TiTc3 (space group I4/mmm) was studied in r2SCAN meta-GGA, where its V/N equals 15 Å³/atom.